{"compound": "CuNbF6", "space_group": "P-31c", "method": "DFT (r2SCAN)", "calculated lowest direct bandgap [eV]": 0.89}